Computed values

* Sc2Rh4CuPtB2 (space group I4/mmm): r2SCAN (remark: doubtful: the cell and its end members may not have kept one structure) excess enthalpy over a mechanical mixture of P4/mmm ScRh$_2$PtB and P4/mmm ScRh$_2$CuB 15.26 meV/atom